First-principles data

rev-vdW-DF2//r2SCAN+rVV10 gives the reaction H(surface) + HBr(g) → Br(surface) + H2(g) on diamond(100)-(2×1), with one H on each dimer atom, after replacing 15.8 H per nm² by Br (1.01 nm² cell) (remark: r2SCAN+rVV10 missed its lab check on metals; a rebuilt layer, which a real surface needn't reach) a mean reaction energy between zero coverage and this coverage of 2.01 eV and an average reaction energy from 11.9 per nm² to this coverage of 2.92 eV.
r2SCAN+rVV10 gives the reaction H(surface) + HCl(g) → Cl(surface) + H2(g) on 4H-SiC(000-1), with one H on each top C atom, after replacing 12.2 H per nm² by Cl (0.98 nm² cell) (remark: this method missed its lab check on metals; a rebuilt layer, which a real surface needn't reach; on the hexagonally stacked one of this polytype's two terraces) a mean reaction energy between zero coverage and this coverage of 0.73 eV and an average reaction energy from 9.2 per nm² to this coverage of 0.06 eV.